[r2SCAN meta-GGA] ZnTe (F-43m), +1.5% uniaxial strain along [111], other dimensions held: mean distance to the nearest neighbour = 2.657 Å, shortest distance from Te to its first shell of neighbours = 2.657 Å, longest distance from Te to its first shell of neighbours = 2.671 Å
[r2SCAN meta-GGA] MgGeAsP (I212121): bulk modulus = 66 GPa